DFT results

Formula; Space group; Case; Theory; Remark; Result
ZrMoGe; Pnma; r2SCAN structure, axes b < a < c; LAK + Boltzmann transport with a constant mean free path; "the same calculation in r2SCAN missed its lab check; a component's sign depends on the scattering that is assumed"; "ordinary Hall coefficient R_0 at 295 K in a weak field parallel to a (negative for electron-like carriers) 2.35 ×10⁻¹⁰ m³/C; ordinary R_H (B ∥ b, B → 0, 295 K) -2.10 ×10⁻¹⁰ m³/C; ordinary part of the weak-field Hall coefficient at 295 K for H//c (R_H < 0 if electron-like) 0.774 ×10⁻¹⁰ m³/C; direction-averaged ordinary low-field Hall coefficient R_H at 295 K (negative for electrons) 0.344 ×10⁻¹⁰ m³/C"
InGaZnO4 in the amorphous state; -; "H atom (of a hydroxyl; nearest O at 0.988 and 1.72 Å; its O has Zn at 2.07 Å (which has 5 O), Zn at 2.09 Å (5 O), In at 2.26 Å (7 O)) at interstitial H (charge +1; as a hydroxyl; nearest metals Zn at 2.2 Å, Zn at 2.4 Å, Zn at 2.7 Å, In at 2.7 Å and In at 2.9 Å)"; LAK on r2SCAN geometries; "such values missed their lab check, which had only other elements; a learned potential made the glass"; "C_Q(²H) 0.221 MHz; EFG asymmetry parameter η 0.04"
pristine (10-10)-oriented slab of wurtzite-phase ZnO; -; "C atom (in C9H24HfN3; bonded to 3 H and C; one of 3 alike) of the adsorbed product of the step Hf(NEtMe)4 → Hf(NEtMe)3* + NEtMe*, surface coverage 0.75 nm⁻²"; HSE06 ΔSCF on r2SCAN+rVV10 geometries; "its lab check passed, but had no case like this; the product may have lower forms"; C 1s core-level binding energy (CLBE, from the surface's pre-adsorption vacuum level, aligned to one measured peak) 290.10 eV
isolated neutral Cl–Nb atom pair; -; b = 0 trajectory on the lowest electronic state found, as a function of relative translational energy; scalar-relativistic CCSD(T); "not checked against measurements; less sure, as one determinant describes the pair poorly"; "classical turning point at 1 eV 1.717 Å; classical turning point at 3 eV 1.654 Å; classical turning point at 10 eV 1.510 Å"
vapor-phase ligand metathesis of WF6 with Al(CH3)3 giving W(CH3)F5 and Al(CH3)2F; -; -; transition-state theory with Eckart tunneling on PBE0-D3(BJ)//ωB97X-D3(BJ); not checked against measurements; "log10(k_∞/cm³ molecule⁻¹ s⁻¹) at 100 °C -18.0; log10(k_∞/cm³ molecule⁻¹ s⁻¹) at 200 °C -17.3; log10(k_∞/cm³ molecule⁻¹ s⁻¹) at 300 °C -16.8; log10(k_∞/cm³ molecule⁻¹ s⁻¹) at 400 °C -16.5"
monoclinic ZrO2; P21/c; C on O's site next to Ti on Zr's site, charge +2, at a 3-fold site of O, C1 symmetry; RPBE at r2SCAN's lattice; -; average C–O bond length over 2 bonds to the defect C 1.483 Å
Si(100)-(2×1), with one H on each dimer atom; -; reaction Si-H* + Ru(chd)(CO)3 → Si-Ru(CO)3(chd·H)* (Ru(chd)(CO)3 = tricarbonyl(1,3-cyclohexadiene)ruthenium), 1.18 nm² cell, gas at 10 Pa; transition-state theory on r2SCAN+rVV10; "this method missed its lab check on sticking probabilities; the saddle may be that of another motion; with estimated vibrations"; "Arrhenius activation energy for reaction from the adsorbed state (250 °C) 1.24 eV; log₁₀ of the Arrhenius prefactor for the surface reaction starting from the adsorbed state, in s⁻¹, at 250 °C 13.5; log10(k/s⁻¹) from the adsorbed state at 250 °C 1.6; log10 of the back-reaction rate constant in s⁻¹ at 250 °C 3.1; log10 of the site-normalized forward reaction rate in s⁻¹ at 250 °C, treating the reaction as irreversible -8.4"
polar Pca2₁ ZrO2 containing Sb on 6.25% of cation sites together with compensating O-site vacancies on 1.56% of O sites; -; stress-free cell, one SQS of composition Zr30Sb2O63, uniform +P to -P reversal, polar ↔ spacer layers; HSE06 on r2SCAN+rVV10 geometries; -; calculated E_gap (at the transition state) 3.35 eV
the gas-phase reaction YCl3(NH2Me) → YCl3 + MeNH2; -; -; PBE0-D3(BJ); not checked against measurements; "ΔH_diss(298 K) of the bond 153.9 kJ/mol; ΔS_rxn at 298 K and 1 bar 146 J/(mol K)"
gas-phase dissociation EtNH2⁺ → NHEt + H⁺; -; parent molecule: ethylamine; ωB97M-V//ωB97X-D3(BJ); not checked against measurements; ΔE_diss(0 K) 8.91 eV
CoI⁻ + CO⁺ ion-pair channel of gas-phase CoI(CO) under electron impact; -; -; r2SCAN-D4//ωB97X-D3(BJ); "not checked against measurements; a ground state's spin is unsure"; thermodynamic threshold energy at 0 K 14.41 eV
aqueous half-reaction [Sn(OH)(H2O)5]³⁺ + 2 e⁻ ⇌ [Sn(OH)(H2O)3]⁺ + 2 H2O; -; -; ωB97M-V/C-PCM//B3LYP-D4 with no outer waters and a literature proton hydration energy; the same calculation in ωB97M-V/SMD missed its lab check; standard reduction potential vs. SHE 1.49 V
the gas-phase dissociative electron attachment e⁻ + SiCl2Br2 → SiClBr2 + Cl⁻; -; -; B2GP-PLYP-D3(BJ)//ωB97X-D3(BJ); not checked against measurements; thermodynamic threshold energy at 0 K 0.97 eV
Si (Fd-3m) with Sb on 0.781% of the Si sites (3.9×10²⁰ cm⁻³); -; periodic array of neutral dopants, at the undoped r2SCAN lattice, no spin-orbit coupling; TASK on r2SCAN geometries; the same calculation in HSE06 missed its lab check; "E_F relative to the VB edge 1.170 eV; optical (conductivity) effective mass of electrons 0.318 m0; ħω_p 1.30 eV"
an isolated pair of neutral Pd and In atoms; -; lowest electronic state found, positive if the In end is positive; scalar-relativistic r2SCAN; -; "dipole moment at R = 1.4 Å 1.25 D; dipole moment at R = 1.5 Å 1.17 D; dipole moment at R = 1.6 Å 1.03 D; dipole moment at R = 1.8 Å 0.71 D; dipole moment at R = 2 Å 0.53 D; dipole moment at R = 2.2 Å 0.56 D"
the gas-phase dissociation ZrCl4(NHMe2) → ZrCl4 + HNMe2; -; -; r2SCAN-D4//ωB97X-D3(BJ); not checked against measurements; BDE at 0 K 1.03 eV
gaseous WCl5(NEtMe); -; -; PBE0-D3(BJ); -; "dipole moment 5.67 D; E_HOMO -7.98 eV; calculated H-L gap 3.48 eV; zero-point vibrational energy 310.0 kJ/mol; standard molar entropy at 298 K 522 J/(mol K); harmonic vibrational frequency of the most intense IR band 357 cm⁻¹"
Cu; #225; hop of a single Ir impurity into an adjacent Cu vacancy, d = 2.53 Å, Δ(x, y, z) = (0, 0.5, 0.5) in fractional coordinates; PBEsol; not checked against measurements; activation barrier for the jump 1.33 eV
ordered Sc0.125Al0.875N; #8; B substitutional on N (BN), alloy with ordered site occupancy, 2a crystallographic site with 4 adjacent aluminum atoms, 1.94 Å away on average; G0W0 from r2SCAN + r2SCAN relaxation energies; "an unsure finite-size correction; the host's gap may be too narrow; not converged with the cell's size; not checked against measurements"; E(4+/3+) - E_VBM 1.65 eV
hydroxylated anatase TiO2(001), with 4.7 terminal OH per nm²; -; intact adsorbed iPrOH, coverage 0.78 per nm²; r2SCAN on r2SCAN+rVV10 geometries; the real surface's full reconstruction is left out; change in vacuum level on adsorption (after minus before) -0.61 eV
gas-phase silylation reaction TaF5 + SiH4 → Ta(SiH3)F4 + HF; -; -; ωB97M-V//ωB97X-D3(BJ); not checked against measurements; "298 K reaction enthalpy 175.5 kJ/mol; reaction Gibbs energy Δ_rG at 100 °C and 1 bar 166.4 kJ/mol; reaction Gibbs energy Δ_rG at 200 °C and 1 bar 164.0 kJ/mol; reaction Gibbs energy Δ_rG at 300 °C and 1 bar 161.5 kJ/mol; reaction Gibbs energy Δ_rG at 400 °C and 1 bar 158.8 kJ/mol"
BO* + * → B* + O* on Rh(211), with * a surface site; -; -; rev-vdW-DF2; this method missed its lab check; activation energy (E_a) relative to the adsorbed reactant state 1.77 eV
gas-phase dissociative electron attachment e⁻ + InCl(NMe2)2 → InCl(NMe2) + NMe2⁻; -; -; r2SCAN-D4//ωB97X-D3(BJ); not checked against measurements; thermodynamic threshold energy at 0 K 1.44 eV
isolated neutral As–La atom pair; -; state: lowest found, energy reference: free atoms; scalar-relativistic PBE0; not checked against measurements; "two-body interaction energy at 0.7 Å separation 880.8 eV; two-body interaction energy at 0.8 Å separation 529.2 eV; two-body interaction energy at 0.9 Å separation 329.1 eV; two-body interaction energy at 1 Å separation 214.1 eV; two-body interaction energy at 1.1 Å separation 143.4 eV; two-body interaction energy at 1.2 Å separation 96.95 eV"